r²SCAN gives DyCo2Si2 (space group I4/mmm, #139) a field gradient Vzz (Co) of -3.79 ×10²¹ V/m², a field gradient's asymmetry (Co) of 0.00, a quadrupole coupling size (Co) of 38.5 MHz, a highest NQR line (Co) of 8.25 MHz, a field gradient Vzz (Si) of 2.08 ×10²¹ V/m² and a field gradient's asymmetry (Si) of 0.00. r²SCAN+U predicts that NaFe(PO4)F (space group Pbcn) has a field gradient Vzz (P) of -3.81 ×10²¹ V/m² and a field gradient's asymmetry (P) of 0.31. r²SCAN predicts that Ba$_3$BrH$_5$ (space group Cmcm) has a field gradient Vzz (Br) of 1.81 ×10²¹ V/m², a field gradient's asymmetry (Br) of 0.67, a quadrupole coupling size (Br) of 13.5 MHz and a highest NQR line (Br) of 7.22 MHz. r²SCAN predicts that NiPd9Cu2 (space group P4/mmm) has a field gradient Vzz (Ni) of 6.86 ×10²¹ V/m², a field gradient's asymmetry (Ni) of 0.00, a quadrupole coupling size (Ni) of 26.9 MHz, a highest NQR line (Ni) of 13.4 MHz, a field gradient Vzz (Cu) of 0.19 ×10²¹ V/m² and a field gradient's asymmetry (Cu) of 0.00. r²SCAN+rVV10 gives Br$_7$Fr$_3$Sn$_2$ (space group I4/mmm) a field gradient Vzz (Sn) of -0.138 ×10²¹ V/m² and a field gradient's asymmetry (Sn) of 0.00. r²SCAN predicts that BaCaBi4O8 (space group R3m) has a field gradient Vzz (Ba) of -4.40 ×10²¹ V/m², a field gradient's asymmetry (Ba) of 0.00, a quadrupole coupling size (Ba) of 25.1 MHz, a highest NQR line (Ba) of 12.5 MHz, a field gradient Vzz (Ca) of -2.13 ×10²¹ V/m² and a field gradient's asymmetry (Ca) of 0.00. r²SCAN+rVV10 predicts that RbTlWS4 (space group P21/m) has a field gradient Vzz (W) of 4.58 ×10²¹ V/m² and a field gradient's asymmetry (W) of 0.38. r²SCAN gives Ca3GeO4Cl2 (space group Pnma) a field gradient Vzz (Ge) of -4.46 ×10²¹ V/m², a field gradient's asymmetry (Ge) of 0.33, a quadrupole coupling size (Ge) of 21.1 MHz, a highest NQR line (Ge) of 3.49 MHz, a field gradient Vzz (Cl) of -3.80 ×10²¹ V/m² and a field gradient's asymmetry (Cl) of 0.33.